DFT results

Compound  Method  Remark  Thermochemical threshold at 0 K [eV]
the gas-phase dissociative electron attachment e⁻ + SiHFBrI → SiFBrI + H⁻  CCSD(T)//ωB97X-D3(BJ)  not checked against measurements  3.11
gas-phase ion-pair formation e⁻ + SnMeI2 → SnMeI⁺ + I⁻ + e⁻  r²SCAN-D4//ωB97X-D3(BJ)  not checked against measurements  6.70